Computed values

formula & space group & method & elastic constant C11 [GPa] & elastic constant C12 [GPa] & elastic constant C13 [GPa] & elastic constant C33 [GPa] & elastic constant C44 [GPa] & elastic constant C66 [GPa] \\
\hline
Ti₄CoPd & P4/mmm, No. 123 & r²SCAN & 243 & 78.3 & 124 & 182 & 88.7 & 70.4 \\